Simulation summary

| Formula | Method | Spin moment of Ce [μB] |
|---|---|---|
| rocksalt CeN | BEEF-vdW | 0.64 |